{"compound": "In on Si's site near the interface of amorphous SiO2 on amorphous InGaZnO4", "system": "0.9 Å into the amorphous SiO2 from interface 2, at a site bonded to 4 O", "method": "HSE06 hybrid DFT", "remark": "one site in one model; includes a wider rearrangement of the stack; this method missed its lab check; includes rebonding", "optical (vertical) transition level ε_opt(0→-1) with respect to the valence band maximum of amorphous InGaZnO4 [eV]": 3.09, "energy gained by relaxing the defect in charge state -1 from the geometry of charge state 0 [eV]": 2.29, "ΔQ (0/-1) [amu^½ Å]": 22.7}